DFT results

polar orthorhombic (Pca21) Hf0.5Zr0.5O2 with Nb on 12.5% of the cation sites and compensating vacancies on 3.12% of the cation sites, stress-free, one quasi-random Zr14Hf13Nb4O64 cell, single domain, axis 1 the long one and 3 along the polarization as counted from fluorite by DFT (r2SCAN) (remark: not checked against measurements) -> piezoelectric constant d33 -2.1 pm/V, piezoelectric constant d31 -9.7 pm/V, piezoelectric constant d32 -3.8 pm/V, piezoelectric constant d15 -5.8 pm/V, piezoelectric constant d24 5.8 pm/V, piezoelectric constant d33,f of a clamped film (along c) -5.21 pm/V
cyclo-CH2CH2CH2CH2CH2CH adsorption structure on Pt(111) by r2SCAN+rVV10//rev-vdW-DF2 (remark: the same calculation in rev-vdW-DF2 missed its lab check) -> formation energy (against CH4(g) and H2(g)) 3.73 eV
gas-phase reaction HfCp2(OMe)2 → HfCp2(OMe) + OMe by ωB97M(2)//PBE0-D3(BJ) (remark: not checked against measurements) -> bond dissociation enthalpy at 298 K 419.4 kJ/mol
SiMe3(NHSiMe3) adsorbed on TiN(111), with a full layer of O in the places of the next N, not dissociated, surface concentration 0.68E14 cm-2 by r2SCAN+rVV10 (remark: an idealized termination; a bond of the surface opens) -> shortest bond from adsorbate N to surface Ti 2.14 Å, largest change in Si-N bond length on adsorption 0.117 Å, largest change in Si-C bond length on adsorption -0.018 Å, largest change in N-H bond length on adsorption 0.016 Å
rutile (101) TiO2/GeO2 SL, 2 cation planes alternating with 1, zero external stress, symmetry P21/c, a, b, c directions of undistorted rutile by PBEsol on r2SCAN+rVV10 geometries (remark: not checked against measurements) -> mean Born effective charge of O along a -2.59 e, mean Born effective charge of O along b -2.69 e, mean Born effective charge of O along c -3.09 e
amorphous SiO2 with a surface Si-CH3 density of 4.1 nm⁻², reacted benzaldehyde (turned into C8H9O (with CH3 from the slab, on Si)), adsorbed at a surface density of 0.69 × 10¹⁴ per cm² by r2SCAN on r2SCAN+rVV10 geometries (remark: one small patch, and a learned potential made the glass; other products may be lower) -> shift of the vacuum level by the adsorbate (relative to the adsorbate-free surface) 0.21 eV
β1-V2H, r2SCAN-relaxed structure, b < a < c by r2SCAN + Boltzmann transport with a constant mean free path (remark: this method missed its lab check; the lattice has imaginary phonons at 295 K in one or more functionals) -> apparent carrier density from the size of the mean Hall coefficient at 295 K 4.05 ×10²² cm⁻³, Hall mobility at 295 K per nm of mean free path 2.22 cm²/(V s)
aqueous Si(OSiH3)2(OH)-OSiH3 + NH3 reaction (Si–O cleavage, SiO2 cluster model), plus 3 explicit H2O, etchant conc. 1 M, proceeding associatively by r2SCAN-D4/SMD//B3LYP-D4 (remark: this method missed its lab check) -> Gibbs energy barrier at 25 °C (largest rise from the reactants or any minimum reached first) 100.9 kJ/mol, log10 of the Eyring rate per bond in s⁻¹ (25 °C, 1 mol/L of etchant) -4.9
bare NiSi(010), in the setting Pnma, whose b is the shortest axis, etch step CF4(g) → CF3 (on 1 Ni) + F (on 1 Si) (CF4 breaking its C-F bond), 1.13 nm² cell by r2SCAN+rVV10 (remark: not checked against measurements; the surface is metastable, as it has a lower form) -> activation barrier (from the adsorbed state) 1.16 eV, transition-state energy (relative to the separated reactants) 0.97 eV, reverse barrier 2.74 eV, overall barrier (largest rise from any state to a later one) 1.16 eV
the reaction cyclo[CH2CH2CH2CHCH]* → cyclo[CH2CH2CHCHCH]* + H* on Si-terminated Mo3Si(110) by rev-vdW-DF2 (remark: this method missed its lab check) -> activation barrier from the adsorbed reactant 0.77 eV, energy of the transition state relative to the gas-phase reactant -0.10 eV
gaseous Ga(C5Me5)Me2, name: dimethyl(pentamethylcyclopentadienyl)gallium by B2GP-PLYP-D3(BJ)//ωB97X-D3(BJ) (remark: not checked against measurements) -> vertical ionization energy 7.31 eV, adiabatic ionization energy (the cation is rearranged) 6.82 eV, adiabatic electron affinity (the anion is rearranged) 0.05 eV, anion vertical detachment energy (the anion is rearranged) 1.00 eV
zincite (ZnO), As_Zn, defects of charge +3 at 1×10²⁰ cm⁻³, no scattering by free electrons or holes, mean over crystal directions by r2SCAN + T-matrix and Boltzmann transport (remark: this method missed its lab check on dopants that give free carriers; the defect's scattering is probably a little low) -> lattice thermal conductivity at 200 K 37.5 W/(m K), lattice thermal conductivity at 400 K 20.2 W/(m K), lattice thermal conductivity at 600 K 13.8 W/(m K)
monoclinic HfO2 [P21/c], In on Hf's site next to a vacancy of O, on the O site with 3 Hf neighbours at a mean 2.08 Å, net spin 0 μB at charge +1 and 1 μB at charge 0 by HISS + one-dimensional multiphonon theory with HSE06 coupling (remark: one charge is never the lowest (negative U); near or past the s-wave limit, so it only shows fast capture; such values missed their lab check badly, and real capture can be far faster) -> direct multiphonon capture cross-section at 300 K (electron capture at charge +1) 1e-14 cm²
hydrogenated amorphous silicon, with 10% H (modelled as H12Si108), one Ne atom, at one cell's lowest site, centred 2.6 Å from the nearest atom of the undisturbed glass, closest contact Ne to H 2.62 Å, at rest by r2SCAN+rVV10 (remark: a learned potential made the glass) -> Bader charge of Ne -0.03 e, largest displacement of an atom of the glass 0.02 Å, strain energy of the glass 0.00 eV
a-InGaZnO4 at a low density of 4.75 g/cm³, O atom (bonded to 1 In, 1 Ga and 1 Zn; 3.29 Å from the defect) at interstitial H (charge -1; as a hydroxyl; nearest metals Zn at 2.6 Å, In at 2.7 Å, Ga at 2.7 Å, Zn at 2.8 Å and Ga at 2.9 Å) by DFT (r2SCAN) (remark: not checked against measurements; a learned potential made the glass; metals trap two of the electrons, and in HSE06 such forms are almost never as stable as charge +1; includes a lasting rearrangement of the glass; without the cell's charged background, about 0.2 eV higher per unit of positive charge; with the core hole its sign may differ) -> initial-state O 1s binding-energy shift (relative to its element's mean in the defect-free film) 0.12 eV, initial-state O 1s binding-energy shift (relative to the same atom without the defect) -0.50 eV
wurtzite AlN [P63mc], interstitial Ni, charge +2, 2 unpaired electrons, no free-carrier scattering, 1e20 defects/cm³, averaged over directions by r2SCAN + T-matrix and Boltzmann transport (remark: this method missed its lab check on dopants that give free carriers; the defect's scattering is probably a little low; leaves out scattering by the defect's spin or reorientation) -> reduction of the lattice thermal conductivity at 300 K 55 %, added thermal resistivity at 300 K 3.6 m K/kW
the reaction Al(CH3)2(Cp)* → Al(CH3)2* + (Cp)* on Al-terminated Al3Ti(110) by optB88-vdW//rev-vdW-DF2 (remark: the same calculation in rev-vdW-DF2 missed its lab check; a reactant or product has no intact minimum) -> energy of the transition state relative to the gas-phase reactant -0.57 eV
amorphous Ga-Zn oxide (Ga:Zn = 1:1), O atom (neighbours Ga at 1.85 Å (which has 4 O), Ga at 1.92 Å (4 O), Ga at 2.01 Å (5 O), Zn at 2.22 Å (4 O); 2.58 Å from the defect) at an O vacancy (charge +2; the missing O was bonded to 1 Ga and 3 Zn; nearest metals Ga at 2.1 Å, Zn at 2.2 Å, Zn at 2.2 Å, Zn at 2.2 Å and Ga at 3.0 Å) by DFT (r2SCAN) (remark: not checked against measurements; a learned potential made the glass; includes a lasting rearrangement of the glass; without the cell's charged background, about 0.2 eV higher per unit of positive charge; with the core hole its sign may differ) -> initial-state O 1s binding-energy shift (relative to its element's mean in the defect-free film) 0.62 eV, initial-state O 1s binding-energy shift (relative to the same atom without the defect) 0.89 eV
aqueous equilibrium [AsO2(OH)2]⁻ + H3PO4 ⇌ [As(HPO4)(OH)4]⁻, ligand, in any protonation state: phosphate by r2SCAN-D4/SMD//B3LYP-D4 with no outer waters (remark: not checked against measurements, and ωB97M-V/SMD's mean absolute error on binding constants is 8.1 log units) -> log10 of the equilibrium constant at 25 °C 2.5
Si2N2O [Cmc21], F on O's site next to N on O's site, charge 0, Cs symmetry, local vibrational mode: the 2nd highest of 2, in a phonon gap by DFT (r2SCAN) (remark: its lab check passed, but had no case like this; may lie within the host's longitudinal optical band) -> isotope shift of the harmonic wavenumber (¹⁵N in place of ¹⁴N at the defect's N) -3.7 cm-1
polar orthorhombic (Pca21) HfO2 with Nb on 3.12% of the cation sites and N on 1.56% of the anion sites, stress-free, one quasi-random Hf31NbO63N cell by r2SCAN+rVV10 -> mean static permittivity (at fixed strain) 21.6, static permittivity along the long axis a (at fixed strain) 19.0, static permittivity along b (at fixed strain) 23.4, static permittivity along the polar axis c (at fixed strain) 22.3
hydroxylated m-ZrO2(-111), bridging OH coverage 4.5 nm⁻², reaction [C2H5O]* + MoO2Cl2 → Cl* + [C2H5O]MoO2Cl at a full inhibitor layer of ethanol (bound by EtOH + OH* → C2H5O* + H2O; 4.5 per nm²), less one molecule per cell,, 10 Pa gas pressure, 1.33 nm² cell by transition-state theory on r2SCAN+rVV10 (remark: not checked against measurements; no saddle was found; the products lie above the transition state; with estimated vibrations) -> log10 of the net rate per site in s⁻¹, ignoring competing reactions (250 °C) 2.0, log10 of the net rate per site in s⁻¹, ignoring competing reactions (400 °C) 4.2, log10 of the net rate per site in s⁻¹, ignoring competing reactions (550 °C) 4.1
Si(110), with one H on each top Si atom, reaction Si-H* + MoO2Cl2 → Si-MoO2Cl* + HCl (ligand exchange on a hydrogen-ended surface), 1.25 nm² surface cell by transition-state theory on r2SCAN+rVV10 (remark: not checked against measurements) -> log10 of the rate constant of crossing the barrier in s⁻¹ (from the adsorbed state, 300 °C) -3.0, log10 of the rate constant of crossing the barrier in s⁻¹ (from the adsorbed state, 400 °C) -0.7
rutile-type TiO2 with 2 substitutional Ga on the Ti sublattice and 1 vacancy on the O sublattice per 8-formula-unit cell, coherent (101) epitaxy on SnO2, most stable of the configurations tested, P1, ideal rutile setting, single-domain state at 0 K, strain held fixed by r2SCAN+rVV10 with PBEsol's Born charges and ε∞ (remark: this method missed its lab check; for one orientation of the dopants; the cell is polar, so this may be a frozen ferroelectric's response; r2SCAN+rVV10 missed a lab check of how strain shifts anatase's soft mode; undoped rutile TiO2 comes out much too soft) -> polarization induced by 1 MV/cm (normal to the film, in the softer sense) 6.83 μC/cm², energy density stored at 1 MV/cm (normal to the film, in the softer sense) 3.70 J/cm³
dissociation of SiH4* into SiH3* and H* on the Si-terminated (112) surface of tetragonal MoSi2 precovered with 16.9 Si/nm², surface cell area 1.24 nm² by rev-vdW-DF2 (remark: this method missed its lab check on clean surfaces' barriers; the layer has a lower arrangement that the search missed; the surface itself rearranges; counts from the reactant's rearranged layer; it binds differently on the clean surface) -> energy of the transition state less that on the clean surface, both relative to the gas -0.13 eV
gas-phase ion-pair formation e⁻ + ZnEt(nPr) → ZnEt⁻ + nPr⁺ (rearranged) + e⁻ by B2GP-PLYP-D3(BJ)//ωB97X-D3(BJ) (remark: not checked against measurements) -> thermochemical threshold energy at 0 K 9.25 eV
TiSi2 [Fddd], Pd_i by PBEsol on r2SCAN geometries (remark: not checked against measurements) -> solution energy (against bulk Pd) 2.17 eV
a-ZrO2 on a-Al2O3, Al atom (bonded to 4 O at 1.81 to 1.97 Å; 1.6 Å from the defect's centre; 2.0 Å into the amorphous Al2O3 from the interface) at an O vacancy (charge 0; 0.3 Å into the amorphous Al2O3 from the interface) in a stack by r2SCAN ΔSCF on HSE06 geometries (remark: atoms' shifts narrowly missed their lab check; one small model of the interface; the frozen core made Al's shifts 12% off in test molecules) -> core-level Al 2p binding-energy shift (relative to the same atom without the defect) -0.72 eV
gas-phase dissociation NiPr2⁺ (rearranged) → CH3CHNCH(CH3)2 + CH3⁺, parent molecule: diisopropylaminyl radical by ωB97M-V//ωB97X-D3(BJ) (remark: not checked against measurements) -> dissociation energy at 0 K 5.43 eV
CO adsorbed on Mo(110) precovered with 5.3 C per nm², 1.12 nm² cell by RPBE//rev-vdW-DF2 (remark: the same calculation in rev-vdW-DF2 missed its lab check on clean surfaces; the surface itself rearranges; the layer has a lower arrangement that the search missed) -> adsorption energy (negative if bound) -1.67 eV, change in adsorption energy from the clean surface (positive if weaker) -0.22 eV
the aqueous cleavage of the Si-B bond of SiH2(OH)-BH3⁻ (a cluster model of boron-doped silicon) by water, 3 further explicit waters, in pure water, direct path with no adduct by LC-ωPBE-D3(BJ)/SMD//B3LYP-D4 (remark: this method missed its lab check; the change with temperature is unreliable) -> log10 of the Eyring rate per bond in s⁻¹ (80 °C, in pure water) -9.1, log10 of the Eyring rate per bond in s⁻¹ (160 °C, in pure water) -6.5
amorphous InGaO_x (In/Ga = 3/1), O atom (bonded to 1 In and 2 Ga; 3.00 Å from the defect) at an O vacancy (charge +2; the missing O was bonded to 3 In and 1 Ga; nearest metals Ga at 1.9 Å, In at 2.3 Å, In at 2.5 Å, In at 2.5 Å and In at 3.4 Å) by DFT (r2SCAN) (remark: not checked against measurements; a learned potential made the glass; includes a lasting rearrangement of the glass; without the cell's charged background, about 0.2 eV higher per unit of positive charge; with the core hole its sign may differ) -> initial-state O 1s binding-energy shift (relative to its element's mean in the defect-free film) 0.03 eV, initial-state O 1s binding-energy shift (relative to the same atom without the defect) 0.16 eV